Computed values

(100)-oriented Pt2RhZn surface in I4/mmm, 5.8-Å-thick slab
functional: PET-OMat-S (machine-learned potential)
E_surf: 1.77 J/m2

(001)-oriented thallium(I) astatide surface in Fm-3m, 10.5-Å-thick slab
functional: DFT-HSE06
IP: 5.54 eV

Ga2LaNi4Y in P-6m2, neutral La antisite on the Ni site (LaNi) (next to 3 Ga, 1 La, 3 Ni and 3 Y), 32 atoms/cell
functional: DFT (LDA)
electronic DOS in a window of about ±0.4 eV centered on the Fermi energy: 0.696 states/eV per atom

(010)-oriented As2In5N2Sb surface in Cm, 6.0-Å-thick slab
functional: DFT-HSE06
remark: doubtful: it includes the strain energy of another functional's geometry
E_surf: 0.51 J/m2

Ga4MnO8Zn in F-43m
functional: rSCAN
largest single-site spin moment (m_max): 4.371 μB

PdNi4, (110) film, about 8 Å thick ({210} on the underlying cubic axes), with Fe for the outermost Ni
functional: DFT-HSE06
remark: doubtful
electron work function: 3.55 eV

MnFe2Si in Fm-3m
functional: PBEsol+DMFT
largest local d moment surviving at long times in the paramagnet: 2.662 μB
largest instantaneous d-electron local moment: 3.008 μB

Ga2InY5 in I4/mcm, neutral interstitial O (O_i), 32 atoms/cell
functional: DFT-PBEsol
remark: doubtful: it relaxed to a cell whose proportions differ from the given one's by over 8%
electronic DOS in a window of about ±0.4 eV centered on the Fermi energy: 0.941 states/eV per atom